Computed values

Task: estimate the WC result for Ti$_2$PdCuGa$_4$ (space group Amm2, no. 38).
Answer: N(E) within ~0.2 eV of E$_F$ 0.596 states/eV per atom

Task: estimate the GGA-PBEsol result for Ag$_8$Pb (space group I4/mmm, no. 139).
Answer: formation enthalpy 0.04 eV atom⁻¹

Q: What does mBJ+SOC give for MgTiIrAl (space group F-43m, no. 216)?
A: The conduction-band effective mass is 0.80 mₑ.

Q: What does HSE06 give for Ru$_2$Cu$_3$PtAl$_6$ (space group P4/mmm, no. 123)?
A: The theoretical bandgap energy is 0.00 eV.

Task: estimate the SevenNet-l3i5 (machine-learned potential) result for Zr$_3$TiIn$_2$C$_2$ (space group P3m1, no. 156).
Answer: formation enthalpy -0.71 eV atom⁻¹

Task: estimate the HSE06 result for Mg$_2$LaTaO$_6$ (space group R3, no. 146).
Answer: theoretical lowest direct band-gap energy E$_{dir}$ 6.028 eV and orientationally averaged effective hole mass (harmonic average) 1.523 mₑ

Q: What does r²SCAN give for Ni$_2$BC (space group Pm, no. 6)?
A: The theoretical bandgap energy is 0.00 eV.

Task: estimate the TPSS result for CoPt4Ni3 (space group I4/mmm) (at 4.5 GPa).
Answer: mean atomic volume 12.9 Å^3/atom

Q: What does PET-OMAD-S (machine-learned potential) give for MgGa2SnN4 (space group Pmm2) (remark: without LO-TO splitting)?
A: The ω$_{max}$(Γ) is 674 cm⁻¹.

Task: estimate the EAM (force field) result for Cu$_2$Ag (space group I4/mmm, no. 139).
Answer: VRH shear modulus G 25.15 GPa, E$_{VRH}$ 70.47 GPa, second-order elastic constant C$_{11}$ 143.7 GPa, second-order elastic constant C$_{12}$ 94.58 GPa, second-order elastic constant C$_{13}$ 116.4 GPa and second-order elastic constant C$_{33}$ 123.5 GPa

Task: estimate the HSE06 result for 2H-BaNiO3.
Answer: formation enthalpy -1.75 eV atom⁻¹

Task: estimate the GGA-PBEsol result for InAlBSb$_3$ (space group Cc, no. 9).
Answer: formation enthalpy 0.18 eV atom⁻¹